Calculated properties

RuCo3Y2Si2Ge2 (Pm, No. 6), SL with (m, n) = (2, 2)
functional: PET-OMat-S (machine-learned potential)
enthalpy of formation: -0.7 eV atom⁻¹

Bi2SnGa2 (I4/mmm, No. 139)
functional: PET-OMAD-S (machine-learned potential)
c11: 49.69 GPa
c12: 54.37 GPa
c13: 49.69 GPa
c33: 68.20 GPa
c44: 6.92 GPa

Gd2SbO2 (I4/mmm, No. 139)
functional: HSE06
enthalpy of formation: -2.8 eV atom⁻¹

wolframite-type gallium niobate
functional: r²SCAN
remark: doubtful
directionally averaged hole effective mass (harmonic mean): 2.134 m0

NbScCN (P-3m1, No. 164), SL with (m, n) = (4, 4)
functional: PET-OMat-S (machine-learned potential)
enthalpy of formation: -1.1 eV atom⁻¹

CoIr2Fe (P4/mmm, No. 123)
functional: HISS
theoretical band-gap energy: 0.0 eV

Zr3Pb (I4/mmm, No. 139)
functional: MS1
remark: doubtful: it includes the strain energy of another functional's geometry
enthalpy of formation: -0.2 eV atom⁻¹

InCu5 (P-62m, No. 189)
functional: r²SCAN
volumetric mass density: 9.162 g/cm³
mean nearest-neighbour distance: 2.585 Å
length of lattice vector a: 4.597 Å
c: 4.284 Å
mean In–neighbor distance (12 nearest neighbors): 2.681 Å

CuIrAgNb (Pmmm, No. 47)
functional: PET-MAD-S 1.6 (machine-learned potential)
average volume per atom: 15 A^3/atom

Ru2SiGe (R-3m), 4 + 4 superlattice
functional: PET-MAD-S 1.6 (machine-learned potential)
enthalpy of formation: -0.4 eV atom⁻¹

Zr6Ga2CN (Amm2), 2 + 2 superlattice
functional: SevenNet-0 (machine-learned potential)
average volume per atom: 18 A^3/atom

SrS3 (Aea2)
functional: PBEsol
enthalpy of formation: -1.1 eV atom⁻¹

GaAlCo2Cr2 (Amm2, No. 38), SL with (m, n) = (1, 1)
functional: PBEsol
volumetric mass density: 7.678 g/cm³
mean nearest-neighbour distance: 2.421 Å
length of lattice vector a: 3.700 Å
cell length b: 3.702 Å
c: 10.06 Å
mean Al–neighbor distance (12 nearest neighbors): 2.576 Å

AcHFI (R3m, No. 160)
functional: rVV10
directionally averaged hole effective mass (harmonic mean): 0.880 m0
G_VRH: 20.35 GPa
Young's modulus (Voigt–Reuss–Hill average): 53.07 GPa
c11: 107.5 GPa
c12: 29.48 GPa
c13: 12.73 GPa

Ga2YSb (P4/mmm, No. 123)
functional: r²SCAN
D(E) averaged from about 0.4 eV below to about 0.4 eV above E_F: 0.353 states/eV per atom

MnP-type iridium monosilicide (Pnma, No. 62)
functional: PBEsol
D(E) averaged from about 0.4 eV below to about 0.4 eV above E_F: 0.389 states/eV per atom

ZrIn3 (I4/mmm)
functional: TM
D(E) averaged from about 0.4 eV below to about 0.4 eV above E_F: 0.309 states/eV per atom

Hf3Pt2Ni (P21/m)
functional: r²SCAN+rVV10
enthalpy of formation: -1.0 eV atom⁻¹

Pd4Ag2ZnHg (Pmmm), 3 + 3 superlattice
functional: r²SCAN
volumetric mass density: 11.84 g/cm³
mean nearest-neighbour distance: 2.674 Å
length of lattice vector a: 4.277 Å
cell length b: 6.981 Å
c: 12.79 Å
mean Zn–neighbor distance (8 nearest neighbors): 2.628 Å

Hf2Ru2SiGe (P-6m2), 2 + 2 superlattice
functional: optB88-vdW
D(E) averaged from about 0.4 eV below to about 0.4 eV above E_F: 0.684 states/eV per atom

MoCr5AlGa (P-4m2), 2 + 2 superlattice
functional: MACE-MPA-0 (machine-learned potential)
enthalpy of formation: 0.0 eV atom⁻¹

Mg3ZnSe2S2 (Pm), 2 + 2 superlattice
functional: HSE03
median of the optical transition energies: 7.294 eV

PtNiO4 (P-3m1, No. 164), SL with (m, n) = (2, 2)
functional: r²SCAN+rVV10
volumetric mass density: 8.280 g/cm³
mean nearest-neighbour distance: 1.958 Å
length of lattice vector a: 2.963 Å
c: 16.77 Å
mean Ni–neighbor distance (6 nearest neighbors): 1.916 Å
mean Pt–neighbor distance (6 nearest neighbors): 2.001 Å

KTlS (Pnma, No. 62)
functional: r²SCAN
enthalpy of formation: -0.9 eV atom⁻¹